DFT results

When intermetallic V3Mo (space group Cmcm) is calculated with MACE-MPA-0 (machine-learned potential), the incompressibility is 212 GPa. We ran r2SCAN meta-GGA on intermetallic Sr2CaAu (space group Amm2) and found that its volume per atom is 40.1 Å³/atom. When intermetallic Ca2ZnY (space group P4mm) is calculated with PET-OMAD-S (machine-learned potential), the incompressibility is 29 GPa. When ordered MgBiS2Br0.5Cl0.5 (space group Cm) is calculated with r2SCAN meta-GGA, the formation energy from the elements is -1.18 eV/atom.